## SbO2F [Cc], Si on the Sb site
DFT-HSE06 results
(+/−) defect level above the top of the valence band: 1.26 eV
(+/−) defect level below the bottom of the conduction band: 1.97 eV

## hexagonal Li3P [P63/mmc], V on Li's site, site 4f at 1/3 2/3 0.58
r2SCAN with HSE06 band edges results
(2+/+) defect level above the top of the valence band: 0.39 eV
(2+/+) defect level below the bottom of the conduction band: 0.92 eV
(+/0) defect level above the top of the valence band: 1.30 eV
(+/0) defect level below the bottom of the conduction band: 0.01 eV

## ordered Cd0.5Zn0.5S [Pmc2_1], vanadium on the Zn site
r2SCAN with HSE06 band edges results
(2+/+) defect level above the top of the valence band: 0.21 eV
(2+/+) defect level below the bottom of the conduction band: 2.41 eV
(+/0) defect level above the top of the valence band: 1.91 eV
(+/0) defect level below the bottom of the conduction band: 0.71 eV

## AgHg2AlS4 [I-42m], Al vacancy
DFT-HSE06 results
remark: further charges may be stable
(3+/+) defect level above the top of the valence band: 0.87 eV
(3+/+) defect level below the bottom of the conduction band: 0.70 eV
(+/−) defect level above the top of the valence band: 1.02 eV
(+/−) defect level below the bottom of the conduction band: 0.54 eV
(−/3−) defect level above the top of the valence band: 1.49 eV
(−/3−) defect level below the bottom of the conduction band: 0.08 eV